Computed values

## wurtzite GaN in P63mc, B on Ga's site next to Fe on Ga's site, charge +1, spin 3, about C1 symmetry, nucleus: Ga with 4 N at 1.93 to 1.95 Å, 5.5 Å from the atom with the most spin
r2SCAN on HSE06 geometries results
remark: a state with opposed spins is lower; not HSE06's ground state
⁶⁹Ga quadrupole coupling constant: 12.2 MHz
Voronoi spin population of the atom: -0.006 electrons